DFT-HSE06 run on O_i near Al2O3/As-terminated In0.5Ga0.5As(001), 5.2 Å into the amorphous Al2O3 from interface 2, the lower As-terminated (001) face of In0.5Ga0.5As against Al2O3, bonded to 3 Al at charge -2 (remark: one site in one model; shallow levels aren't counted) finished: stable charge state q for EF anywhere in the In0.5Ga0.5As band gap = -2 e